| formula | symmetry | case | functional | remark | result |
|---|---|---|---|---|---|
| trivalent silicon center bonded to two Si and one O near the interface of (001) silicon with a SiO2 interlayer capped by HfO2 (model 2) | - | 0.5 Å into the Si from interface 1, the upper (001) face of Si against SiO2, total charge +1, reaction: Si-H + H on an anion → bare Si + H2 | HISS | one path at one site in one model; the reactants have a lower arrangement; the same calculation in HSE06 missed its lab check | energy of the initial state relative to the neutral dangling bond alone, H2 in the gas and a hole at the valence edge of Si -0.62 eV |
| HF adsorbed on the bare (111) surface of Si in a (2×2) adatom plus rest-atom reconstruction | - | undissociated, 0.65 molecules/nm² | RPBE-D3//r2SCAN+rVV10 | the same calculation in r2SCAN+rVV10 missed its lab check; at best metastable, as a reacted form is lower in r2SCAN+rVV10 | adsorption energy (negative if bound) -0.35 eV |
| gas-phase ion-pair formation e⁻ + CoEt(CO)3 → Co(CO)3⁻ + C2H5⁺ + e⁻ | - | - | r2SCAN-D4//ωB97X-D3(BJ) | not checked against measurements; the double hybrid and the other functionals disagree | thermochemical threshold energy at 0 K 8.12 eV |
| amorphous Ga2O3 | - | Ga atom (bonded to 5 O at 1.84 to 2.24 Å), defect-free, quenched sample 2 | r2SCAN with semicore states | such values missed their lab check; a learned potential made the glass | quadrupole coupling C_Q of ⁷¹Ga 26.6 MHz |
| H3PO4-mediated Si–N bond hydrolysis in Si(CH3)(OH)2–NHSiH3 (SiCN cluster model) in water | - | 3 extra explicit H2O, [etchant] = 1 M, associative pathway | ωB97M-V/SMD//B3LYP-D4 | this method missed its lab check | electronic energy of the reactant complex relative to the separated reactants -53.0 kJ/mol; electronic energy of the first transition state relative to the separated reactants (Si-O forms) -36.2 kJ/mol; electronic energy of the intermediate relative to the separated reactants (adduct) -46.2 kJ/mol; electronic energy of the second transition state relative to the separated reactants (Si-N breaks and H transfer) -36.3 kJ/mol; electronic energy of the product complex relative to the separated reactants -94.1 kJ/mol |
| the aqueous equilibrium [CoCl(H2O)5]⁺ + Cl⁻ ⇌ [CoCl2(H2O)4] + H2O | - | - | LC-ωPBE-D3(BJ)/SMD//B3LYP-D4 with no outer waters | the same calculation in ωB97M-V/SMD missed its lab check; the method's mean absolute error on like measurements is 8.8 log units | log10 of the binding constant at 25 °C 6.9 |
| CH2NCCH on the (10-11) surface of ruthenium | - | - | detailed balance with unit sticking on r2SCAN+rVV10//rev-vdW-DF2 | the same calculation in rev-vdW-DF2 missed its lab check on binding energies | log10 of the desorption rate constant in s⁻¹ (200 °C) -33.7; log10 of the desorption rate constant in s⁻¹ (300 °C) -24.5; log10 of the desorption rate constant in s⁻¹ (400 °C) -18.0 |
| clean Pt(111) | - | reaction [C2H4O]H* + MoO2Cl2 → [C2H4O]MoO2Cl* + HCl at a full inhibitor layer of ethanol (bound by EtOH → C2H5O* + ½ H2; 4.2 per nm²), A = 1.67 nm², P = 10 Pa | transition-state theory on rev-vdW-DF2//r2SCAN+rVV10 | not checked against measurements; an unconfirmed saddle; the reference layer relaxed to a lower form; the separated products may be too high; with estimated vibrations | log10 of the net rate per site in s⁻¹, ignoring competing reactions (250 °C) -1.1; log10 of the net rate per site in s⁻¹, ignoring competing reactions (400 °C) -0.9; log10 of the net rate per site in s⁻¹, ignoring competing reactions (550 °C) -0.6 |
| palladium | Fm-3m | C at a vacancy trap site, carbon with 5 Pd in its first coordination shell | r²SCAN | run without spin, though r2SCAN would give the crystal moments | vibrational energy ħω of C in the fixed host (lowest of three modes) 60 meV; vibrational energy ħω of C in the fixed host (middle of three modes) 72 meV; vibrational energy ħω of C in the fixed host (highest of three modes) 72 meV |
| wurtzite AlN | P63mc | Mn on Al's site, in its lowest form at each charge | r²SCAN | not checked against measurements | lowest principal value of the elastic dipole (positive if it expands the crystal) (charge +1, Fermi level at the valence band top) -3.6 eV; middle principal value of the elastic dipole (positive if it expands the crystal) (charge +1, Fermi level at the valence band top) 2.3 eV; highest principal value of the elastic dipole (positive if it expands the crystal) (charge +1, Fermi level at the valence band top) 4.1 eV |
| GaN in the NaCl (B1) structure containing 8.33% zinc and 4.17% niobium on the metal sites | - | cell and ions relaxed to zero stress, single Ga42Zn4Nb2N48 SQS cell | HSE06 on r2SCAN+rVV10 geometries | the same calculation in r2SCAN+rVV10 missed its lab check | energy relative to the wurtzite phase 853.6 meV per formula unit |
| two-atom system of uncharged Mg and Sn in free space | - | lowest electronic state identified | scalar-relativistic r2SCAN | - | energy of the next electron configuration found above the lowest (0.9 Å apart) 0.03 eV; energy of the next electron configuration found above the lowest (1 Å apart) 0.49 eV; energy of the next electron configuration found above the lowest (1.1 Å apart) 0.43 eV; energy of the next electron configuration found above the lowest (1.2 Å apart) 0.24 eV; energy of the next electron configuration found above the lowest (1.3 Å apart) 0.10 eV; energy of the next electron configuration found above the lowest (1.4 Å apart) 0.05 eV |
| amorphous GaZnO_x (Ga/Zn = 5/1) | - | O atom (bonded to 3 Ga; to 4 Ga without the defect; 2.34 Å from the defect) at an O vacancy holding one H (charge +1; as H on metal; the missing O was bonded to 2 Ga and 2 Zn; nearest metals Ga at 1.9 Å, Zn at 2.0 Å, Zn at 2.3 Å, Ga at 2.4 Å and Ga at 3.2 Å) | LAK on r2SCAN geometries | such values missed their lab check; a learned potential made the glass | quadrupole coupling C_Q of ¹⁷O 5.26 MHz |
| two-atom system of uncharged He and Ir in free space | - | lowest-energy electronic solution found, head-on encounter, energy as ECM | scalar-relativistic Hartree-Fock | not checked against measurements | distance of closest approach (at 300 eV) 0.4757 Å; distance of closest approach (at 1000 eV) 0.3016 Å; distance of closest approach (at 3000 eV) 0.1847 Å |
| gas-phase dissociative ionization e⁻ + MoCl2(OEt) → MoCl2 + OEt⁺ (rearranged) + 2 e⁻ | - | - | B2GP-PLYP-D3(BJ)//ωB97X-D3(BJ) | not checked against measurements | thermochemical threshold energy at 0 K 10.29 eV |
| aqueous-phase Ge–Si bond scission in the SiGe cluster model Ge(SiH3)(OH)2-SiH3 by HF in the presence of acetic acid | - | explicit solvation by 3 extra waters, 1 molar etchant in preassociated form, associative channel, distinct from the lowest channel identified | PBE0-D3(BJ)/SMD//B3LYP-D4 | this method missed its lab check; rough, as a constrained structure stands in for a saddle; ωB97M-V's barriers for Ge and SiGe are far above those from measured etch rates | Gibbs energy barrier at 25 °C (largest rise from the reactants or any minimum reached first) 143.6 kJ/mol |
| a free-standing (111) film of 5 cation layers cut from cubic P-43m HfO2 | - | with 2 × (O replaced by 2 F) on each face per 44 Å² cell | one-shot HSE06 on r2SCAN+rVV10 orbitals and geometries | not checked against measurements | energy of the crystal that it was cut from relative to the bulk monoclinic (P21/c) phase 184.8 meV per cation |
| surface reaction CH3N(CH3)CH2C(CH3)(O)O(ads) + O(ads) → CH3N(CH3)CHC(CH3)(O)O(ads) + OH(ads) on Cu(111) | - | - | rev-vdW-DF2 | - | C-H distance in the transition state (breaking bond) 1.38 Å; H-O distance in the transition state (forming bond) 1.21 Å; magnitude of the transition state's imaginary frequency (rigid slab) 1252 cm-1; net Bader charge on the adsorbate in the transition state -1.58 e; zero-point correction to the forward barrier -0.22 eV |
| aqueous-phase conversion of [CrO2(OH)2] to [CrO2Cl(OH)] with uptake of Cl⁻ and H⁺ and release of H2O | - | - | DLPNO-CCSD(T)/CBS//B3LYP-D4 plus ωB97M-V/SMD solvation with no outer waters and a literature proton hydration energy | not checked against measurements, and ωB97M-V/SMD's mean absolute error on binding constants is 8.1 log units; a large T1 diagnostic | log10 of the equilibrium constant at 25 °C 6.8 |
| fivefold site on the (01-12) surface of GaF3 | - | reaction Ga* + 3 F* + 3 CH4(g) → Ga vacancy + Ga(CH3)3(g) + 3 HF(g) at a top Ga atom (originally bonded to 5 F), 2.01 nm^2 surface supercell | HSE06-D3(BJ)//r2SCAN+rVV10 | r2SCAN+rVV10 missed its lab check on which materials etch | overall reaction energy per atom removed 6.92 eV |
| 3-atom copper cluster supported on β-Si3N4(10-10) bearing 4.5 NH2 and 4.5 NH per square nanometre | - | lowest-energy geometry found, no chemical reaction with the support | r2SCAN+rVV10 | this method missed its lab check | energy per atom relative to the bulk metal 1.83 eV; binding energy per atom against free atoms (positive if bound) 2.31 eV |
| Al2Sc | Fd-3m | aluminum antisite on the scandium site (AlSc) | r²SCAN | - | relaxation volume (96-site supercell) -3.4 Å³; Bader charge of the antisite Al atom -0.01 e |
| cubic Y2O3 | Ia-3 | vacancy of Y, charge 0, spin 1/2, on the Y site with 6 O at a mean 2.28 Å, about C2 symmetry | PBEsol on HSE06 geometries | - | net spin on all the O atoms 1.00 electrons; net spin on all the Y atoms 0.00 electrons |
| the aqueous equilibrium [Ti(OH)4(H2O)2] + NH3 ⇌ [Ti(NH3)(OH)4] + 2 H2O | - | - | ωB97M-V/SMD//B3LYP-D4 with no outer waters | not checked against measurements, and ωB97M-V/SMD's mean absolute error on binding constants is 8.1 log units | log10 of the equilibrium constant at 25 °C 5.2; standard Gibbs energy of reaction at 25 °C -29.4 kJ/mol |
| Mg/Zr co-substituted wurtzite AlN with cation-site fractions of 8.33% Mg and 8.33% Zr | - | (0001) thin film under 0% biaxial strain, one quasirandom Al40Mg4Zr4N48 supercell | DFT-LDA | the same calculation in r2SCAN+rVV10 missed its lab check | optical permittivity perpendicular to c 4.90; optical permittivity along c 5.18 |
| zeta-niobium(V) oxide | - | aluminum-for-niobium substitution (AlNb) | G0W0@r2SCAN + r2SCAN relaxation energies | a charge may not be stable; the host's gap is unsure; the carriers probably lie mostly on the host's atoms; not converged with the cell's size; not checked against measurements | transition level above valence band (-1/-2) 0.78 eV |
| amorphous Hf2Si2O5N2 | - | reaction Hf-O + H2O → Hf-OH + H-O of one molecule with one Hf-O bond, at one 2.11 Å bond picked as typical, with the attacked Hf bonded to 4 O and 2 N, and the leaving O to 1 Si and 2 Hf at angles of 97° and 100° to the bond, at the transition state | r2SCAN+rVV10 | a learned potential made the glass; other bonds change too; the attacked bond doesn't fully break; a higher saddle may lie on the way | Bader charge of the attacked Hf 2.53 e; Bader charge of the leaving O -1.45 e; Bader charge of the molecule's O -1.34 e; Bader charge of the transferred H 0.62 e |
| Ti3B4 | Immm | structure optimized with r2SCAN, axes chosen so that c > b > a | LAK + Boltzmann transport with a constant mean free path | the same calculation in r2SCAN missed its lab check; so anisotropic that a polycrystal's value can lie far from the mean | ordinary weak-field Hall coefficient at 295 K (negative if electron-like) (field along a) 3.71 ×10⁻¹⁰ m³/C; ordinary weak-field Hall coefficient at 295 K (negative if electron-like) (field along b) 0.929 ×10⁻¹⁰ m³/C; ordinary weak-field Hall coefficient at 295 K (negative if electron-like) (field along c) -0.511 ×10⁻¹⁰ m³/C; ordinary weak-field Hall coefficient at 295 K (negative if electron-like) (averaged over directions) 1.38 ×10⁻¹⁰ m³/C |
| aqueous-phase HF attack that cleaves the Hf–O bond of the Hf-silicate model cluster Hf(OH)3-OSi(OH)3 | - | 3 additional explicit waters, etchant concentration 1 mol/L, via initial coordination of the entering group to the metal | PBE0-D3(BJ)/SMD//B3LYP-D4 | this method missed its lab check; the metal has fewer neighbors than in many solids, so may react far more easily than its film; the metal may hold too few waters; ωB97M-V's barriers on metals are below measured ones; forms with a further bridge, which can be much lower, were left out | Gibbs energy barrier at 25 °C (largest rise from the reactants or any minimum reached first) 54.3 kJ/mol; log10 of the Eyring rate per bond in s⁻¹ (25 °C, 1 mol/L of etchant) 3.3 |
| AlMe adsorbed on hydroxylated α-Al2O3(0001), with 15.3 bridging OH per nm² | - | undissociated, 0.73 molecules/nm² | r2SCAN+rVV10 | at best metastable, as a reacted form is lower in r2SCAN+rVV10; a bond of the surface opens | deformation energy of the surface 1.20 eV; deformation energy of the adsorbate 0.03 eV; interaction energy of the deformed adsorbate and surface -2.30 eV; nonlocal dispersion term of the adsorption energy -0.25 eV; zero-point energy change on adsorption 0.08 eV; highest harmonic wavenumber of the adsorbate 3058 cm-1 |
| reaction Cu(acac)2* → Cu(acac)* + acac* on Al-terminated θ-CuAl2(001) precovered with 2.7 CH3CH(CH2)CH3 per nm² | - | 1.83 nm² cell, acac: acetylacetonate | rev-vdW-DF2 | this method missed its lab check on clean surfaces' barriers; the surface itself rearranges; the layer rearranges into a higher form than its reference, and a lower one may exist; the search may have missed a lower arrangement of the layer | energy of the transition state relative to the gas-phase reactant -4.03 eV |
| CoSi | P213 | - | RPBE on rescaled r2SCAN geometries | not checked against measurements | bulk ballistic conductance per area at 300 K (along [010]) 0.0754 ×10¹⁵ S/m² |